Calculated properties

Formula, System, Method, Result
SiF3CH2CH3 + Zn(C2H5)2 → SiF2(CH2CH3)2 + Zn(C2H5)F ligand-exchange transition state in the gas phase, singlet reaction channel, ωB97X-D3(BJ), breaking Si–F bond length 1.67 Å; Mayer bond order for the Si-F bond being cleaved 0.94; breaking Zn–C bond length 2.03 Å; Mayer bond order for the Zn-C bond being cleaved 0.72; incipient Si–C bond distance 2.40 Å; Si–C Mayer bond order (forming bond) 0.38
first intermediate in the aqueous cleavage of the Si-F bond of Si(OH)3-F by acid hydrolysis with H3O⁺, "6 further explicit waters, etchant at 1 mol/L, associative path; at this point: adduct", B3LYP-D4/C-PCM, Si-F bond distance (bond to the leaving group) 1.705 Å
the gas-phase protolysis SiBr2F2 + HF → SiBrF3 + HBr, -, ωB97X-D3(BJ), length of the newly formed Si–F bond in the first product 1.57 Å; MBO of the newly formed Si–F bond in product 1 1.19; net atomic charge of Si in the first product by Hirshfeld partitioning 0.56 e; length of the new hydrogen–bromine bond in the second reaction product 1.42 Å; H–Br Mayer bond order in the second product (new bond) 0.99